1. chalcopyrite lithium indium telluride (110) surface (space group I-42d), 11.5-Å-thick slab: HSE06@PBE theoretical band gap 2.36 eV; vs experiment: bulk LiInTe2 (tetragonal, I-42d): band gap = 1.5 eV (direct)
2. In2PSb (space group R3m): PW91 theoretical band gap 0.00 eV
3. ZnCd3S3Se (space group Amm2): r²SCANh theoretical band gap 2.08 eV
4. high-temperature clinoenstatite (magnesium metasilicate) (space group C2/c), (001) slab, 4.9-Å-thick slab: HSE06@PBE theoretical band gap 5.10 eV; vs experiment: bulk MgSiO3 (enstatite, Pbca): band gap = 8.8 eV (300 K, normal-incidence specular reflectance)
5. AgCuIn4 (100) surface (space group I422), 13.8-Å-thick slab: PBE theoretical band gap 0.00 eV
6. Nb4SiCN2 (space group I4/mmm): SCAN theoretical band gap 0.00 eV
7. tetragonal strontium hafnate: LAK theoretical band gap 4.81 eV; vs experiment: SrHfO3 (cubic perovskite, Pm-3m): band gap = 6.1 eV
8. Ag3AuAs4O12 (space group C2): r²SCAN+D3(BJ)-ATM theoretical band gap 1.42 eV
9. ε-molybdic oxide, 2D sheet, 1 ML: HSE06@PBE theoretical band gap 3.24 eV; vs experiment: bulk MoO3 (α, orthorhombic): band gap = 3.0 eV (bulk, approximate value)
10. YAuSn, thin (10-10)-oriented layer, roughly 8 angstroms thick: PBEsol theoretical band gap 0.00 eV
11. BaSr2PbO (space group P4/mmm): HSEsol theoretical band gap 0.00 eV
12. HgZnTe2 (11-20) surface (space group R3m), 11.1-Å-thick slab: HSEsol theoretical band gap 1.56 eV
13. Nb2WCrN2 (110) surface (space group P4mm), 6.5-Å-thick slab: optB88-vdW (remark: doubtful) theoretical band gap 0.00 eV
14. K4ICl3 (space group Pm-3m): PBE0 theoretical band gap 6.51 eV
15. Cs4H4SeS3O16 (space group P1): PBEsol theoretical band gap 4.09 eV
16. SnPbS2 (space group P4/mmm): HSEsol theoretical band gap 0.26 eV; vs experiment: SnPbS2 (Pnma): optical gap = 1.05 eV